DFT-PBEsol run on monoclinic ZrTa4C5 [C2/m, no. 12] finished: density of states N(E) averaged over approximately EF ± 0.4 eV = 0.291 states/eV per atom
DFT-r2SCAN run on Al [I4/mmm], Fe substituting for Al, 1 in 36 finished: substitutional energy = -0.14 eV
rev-vdW-DF2 run on ScGeSbTe4 [R3m], Li substituting for Ge, 1 in 4 finished: unit cell dimension a = 4.175 Å, c-axis length = 40.94 Å, average distance from the impurity site to the 6 nearest atoms = 2.929 Å, ΔV/V (per-atom volumes) = -1.271 %
DFT-r2SCAN run on monoclinic ordered Sb2Se1.5Te1.5 [C2/m, no. 12], (0 1 0) facet, d_slab = 4.1 Å finished: E_vac − E_VBM = 5.24 eV